* Ni₂Ge (Pmmn): r2SCAN formation energy -0.2 eV/atom; vs observed: Ni2Ge (Pnma): formation enthalpy = -111 kJ/mol
* TaRh₂Al (P4/mmm): PBEsol elastic Debye temperature 427.8 K
* Ta₂NiAl₃ (P6₃/mmc), at 20 GPa: r2SCAN change in volume -8.707 %
* TaTiN (P31m): PBEsol lowest optical phonon at the zone centre (negative if imaginary) 140.9 cm⁻¹, resistivity from phonons at 300 K (in the basal plane) 70.16 μΩ cm, resistivity from phonons at 300 K (along c) 41.28 μΩ cm, electron-phonon coupling constant λ 0.365, electrons' mean free path at 300 K 4.552 nm
* SbNO (I212121): PBEsol volume 20 Å³/atom
* LiSbF₆ (Fm-3m): PBEsol (remark: without LO-TO splitting) highest zone-center phonon frequency 635 cm-1
* Zr₄SiC₂S (P-6m2): PBEsol elastic constant C33 309.9 GPa, elastic constant C44 139.3 GPa, Poisson's ratio (Hill average) 0.230, longitudinal speed of sound in a polycrystal 7.270 km/s, transverse speed of sound in a polycrystal 4.306 km/s, elastic Debye temperature 570.4 K
* Ga₄N₂PAs (I-42m): HISS lowest optical phonon at the zone centre (negative if imaginary) 129.7 cm⁻¹
* Mg2LuNbO6 (R3): SevenNet-0 (machine-learned potential) (remark: without LO-TO splitting) highest zone-center phonon frequency 719 cm-1
* HfTe (I4₁md): N12-SX calculated band gap 0.0 eV
* Ga4AlN3Sb2 (R3m): HSE06 formation energy -0.4 eV/atom
* Hg₂TeSe (P-4m2): r2SCAN volume 32 Å³/atom
* Ca6SnSe2S6 (Fm-3m): rev-vdW-DF2 elastic constant C44 27.29 GPa, Poisson's ratio (Hill average) 0.225, longitudinal speed of sound in a polycrystal 5.485 km/s, transverse speed of sound in a polycrystal 3.268 km/s, elastic Debye temperature 366.6 K
* SrLaAuSTe2 (Cmcm), +0.8% biaxial strain in the (001) plane: r2SCAN longest distance from Au to its first shell of neighbours 2.768 Å, strain normal to the (001) plane -0.487 %
* BaAuZn₂ (R3m): HISS calculated band gap 0.0 eV
* Li₄Sr₃SnSiN₆ (Cm): PBEsol elastic Debye temperature 455.7 K